Calculated properties

r2SCAN+rVV10 gives H2O2 on hydroxylated monoclinic HfO2(001) with 7.6 bridging OH per nm² (coverage 0.95 per nm², intact) a substrate deformation energy E_def,sub of 0.33 eV, a distortion energy of the adsorbate, E_dist,ads of 0.15 eV, an interaction term of the adsorption energy, with adsorbate and surface in their deformed geometries of -1.77 eV, an E_ads,nl (nonlocal dispersion part of the adsorption energy) of -0.20 eV, a ΔE_ZPE on adsorption of 0.07 eV and a maximum adsorbate vibrational wavenumber (harmonic approximation) of 3732 cm^-1. r2SCAN+rVV10 predicts that O2 on β-Si3N4(0001) with 6.0 Si-H and 6.0 NH per nm² (coverage 0.67 per nm², intact) (remark: at best metastable, as a reacted form is lower in r2SCAN+rVV10; a bond of the surface opens) has a substrate deformation energy E_def,sub of 2.43 eV, a distortion energy of the adsorbate, E_dist,ads of 2.22 eV, an interaction term of the adsorption energy, with adsorbate and surface in their deformed geometries of -6.49 eV, an E_ads,nl (nonlocal dispersion part of the adsorption energy) of -0.16 eV, a ΔE_ZPE on adsorption of 0.07 eV and a maximum adsorbate vibrational wavenumber (harmonic approximation) of 967 cm^-1. r2SCAN+rVV10 predicts that InMe3 adsorbed on InP(100)-(2×2), ending in P dimers with one H each (coverage 0.72 per nm², intact) (remark: at best metastable, as a reacted form is lower in r2SCAN+rVV10) has a substrate deformation energy E_def,sub of 0.08 eV, a distortion energy of the adsorbate, E_dist,ads of 0.13 eV, an interaction term of the adsorption energy, with adsorbate and surface in their deformed geometries of -1.22 eV and an E_ads,nl (nonlocal dispersion part of the adsorption energy) of -0.35 eV. r2SCAN+rVV10 predicts that Hf(NEtMe)4 adsorbed on Si(100)-(2×1), with one F on each dimer atom (coverage 0.42 per nm², intact) (remark: partly dissociated, with a bond stretched by over 18%; at best metastable, as a reacted form is lower in r2SCAN+rVV10) has a substrate deformation energy E_def,sub of 2.52 eV, a distortion energy of the adsorbate, E_dist,ads of 1.70 eV, an interaction term of the adsorption energy, with adsorbate and surface in their deformed geometries of -5.45 eV and an E_ads,nl (nonlocal dispersion part of the adsorption energy) of -0.87 eV. r2SCAN+rVV10 gives ZrCl4 adsorbate on a clean GaP(110) substrate (coverage 0.80 per nm², intact) a substrate deformation energy E_def,sub of 0.41 eV, a distortion energy of the adsorbate, E_dist,ads of 1.20 eV, an interaction term of the adsorption energy, with adsorbate and surface in their deformed geometries of -3.13 eV, an E_ads,nl (nonlocal dispersion part of the adsorption energy) of -0.45 eV, a ΔE_ZPE on adsorption of 0.01 eV and a maximum adsorbate vibrational wavenumber (harmonic approximation) of 386 cm^-1. r2SCAN+rVV10 predicts that acetic acid adsorbed on fluorinated rutile GeO2(110), with 5.6 terminal F and 5.6 bridging F per nm² (coverage 0.93 per nm², intact) (remark: at best metastable, as a reacted form is lower in r2SCAN+rVV10) has a substrate deformation energy E_def,sub of 0.03 eV, a distortion energy of the adsorbate, E_dist,ads of 0.01 eV, an interaction term of the adsorption energy, with adsorbate and surface in their deformed geometries of -0.54 eV and an E_ads,nl (nonlocal dispersion part of the adsorption energy) of -0.17 eV. r2SCAN+rVV10 predicts that Mo(CO)6 adsorbed on bare Pd(111) (coverage 0.95 per nm², intact) (remark: at best metastable, as a reacted form is lower in r2SCAN+rVV10) has a substrate deformation energy E_def,sub of 0.23 eV, a distortion energy of the adsorbate, E_dist,ads of 2.41 eV, an interaction term of the adsorption energy, with adsorbate and surface in their deformed geometries of -5.51 eV and an E_ads,nl (nonlocal dispersion part of the adsorption energy) of -0.96 eV. r2SCAN+rVV10 gives aniline adsorbed on fluorinated anatase TiO2(001), with 4.7 terminal F per nm² (coverage 0.78 per nm², intact) (remark: the real surface's reconstruction is left out) a substrate deformation energy E_def,sub of 0.75 eV, a distortion energy of the adsorbate, E_dist,ads of 0.04 eV, an interaction term of the adsorption energy, with adsorbate and surface in their deformed geometries of -2.22 eV and an E_ads,nl (nonlocal dispersion part of the adsorption energy) of -0.41 eV. r2SCAN+rVV10 predicts that WF6 on clean amorphous Al2O3 (coverage 0.90 per nm², intact) (remark: partly dissociated, with a bond stretched by over 18%; one small patch, and a learned potential made the glass; at best metastable, as a reacted form is lower in r2SCAN+rVV10) has a substrate deformation energy E_def,sub of 1.13 eV, a distortion energy of the adsorbate, E_dist,ads of 3.09 eV, an interaction term of the adsorption energy, with adsorbate and surface in their deformed geometries of -6.72 eV and an E_ads,nl (nonlocal dispersion part of the adsorption energy) of -0.30 eV. r2SCAN+rVV10 predicts that H2O2 adsorbate on a clean GaAs(110) substrate (coverage 0.74 per nm², intact) (remark: at best metastable, as a reacted form is lower in r2SCAN+rVV10) has a substrate deformation energy E_def,sub of 0.13 eV, a distortion energy of the adsorbate, E_dist,ads of 0.12 eV, an interaction term of the adsorption energy, with adsorbate and surface in their deformed geometries of -1.17 eV, an E_ads,nl (nonlocal dispersion part of the adsorption energy) of -0.15 eV, a ΔE_ZPE on adsorption of 0.04 eV and a maximum adsorbate vibrational wavenumber (harmonic approximation) of 3369 cm^-1. r2SCAN+rVV10 predicts that BCl3 on Ge(111) whose top Ge atoms each carry one H (coverage 0.80 per nm², intact) has a substrate deformation energy E_def,sub of 0.00 eV, a distortion energy of the adsorbate, E_dist,ads of 0.00 eV, an interaction term of the adsorption energy, with adsorbate and surface in their deformed geometries of -0.25 eV, an E_ads,nl (nonlocal dispersion part of the adsorption energy) of -0.20 eV, a ΔE_ZPE on adsorption of 0.01 eV and a maximum adsorbate vibrational wavenumber (harmonic approximation) of 946 cm^-1. r2SCAN+rVV10 predicts that HOAc on a clean InAs(110) surface (coverage 0.64 per nm², intact) has a substrate deformation energy E_def,sub of 0.07 eV, a distortion energy of the adsorbate, E_dist,ads of 0.09 eV, an interaction term of the adsorption energy, with adsorbate and surface in their deformed geometries of -1.19 eV and an E_ads,nl (nonlocal dispersion part of the adsorption energy) of -0.22 eV. r2SCAN+rVV10 gives ZnEt2 adsorbed on AlN(0001), with three F for every four top Al atoms (coverage 1.00 per nm², intact) (remark: the slab has an unscreened polarization field; at best metastable, as a reacted form is lower in r2SCAN+rVV10; a bond of the surface opens) a substrate deformation energy E_def,sub of 1.83 eV, a distortion energy of the adsorbate, E_dist,ads of 1.43 eV, an interaction term of the adsorption energy, with adsorbate and surface in their deformed geometries of -5.81 eV and an E_ads,nl (nonlocal dispersion part of the adsorption energy) of -0.59 eV. r2SCAN+rVV10 predicts that SiH2Cl2 adsorbate on a clean ZrN(100) substrate (coverage 0.73 per nm², intact) (remark: at best metastable, as a reacted form is lower in r2SCAN+rVV10) has a substrate deformation energy E_def,sub of 0.40 eV, a distortion energy of the adsorbate, E_dist,ads of 3.28 eV, an interaction term of the adsorption energy, with adsorbate and surface in their deformed geometries of -6.12 eV, an E_ads,nl (nonlocal dispersion part of the adsorption energy) of -0.42 eV, a ΔE_ZPE on adsorption of 0.01 eV and a maximum adsorbate vibrational wavenumber (harmonic approximation) of 1952 cm^-1. r2SCAN+rVV10 gives SiH2Cl2 on the clean W-terminated WC(0001) surface (coverage 1.14 per nm², intact) (remark: at best metastable, as a reacted form is lower in r2SCAN+rVV10) a substrate deformation energy E_def,sub of 0.11 eV, a distortion energy of the adsorbate, E_dist,ads of 2.00 eV, an interaction term of the adsorption energy, with adsorbate and surface in their deformed geometries of -5.10 eV, an E_ads,nl (nonlocal dispersion part of the adsorption energy) of -0.46 eV, a ΔE_ZPE on adsorption of -0.02 eV and a maximum adsorbate vibrational wavenumber (harmonic approximation) of 1624 cm^-1. r2SCAN+rVV10 predicts that ClF3 on an otherwise clean Pt(111) surface (coverage 0.94 per nm², intact) (remark: at best metastable, as a reacted form is lower in r2SCAN+rVV10) has a substrate deformation energy E_def,sub of 0.00 eV, a distortion energy of the adsorbate, E_dist,ads of 0.01 eV, an interaction term of the adsorption energy, with adsorbate and surface in their deformed geometries of -0.46 eV, an E_ads,nl (nonlocal dispersion part of the adsorption energy) of -0.29 eV, a ΔE_ZPE on adsorption of -0.01 eV and a maximum adsorbate vibrational wavenumber (harmonic approximation) of 640 cm^-1.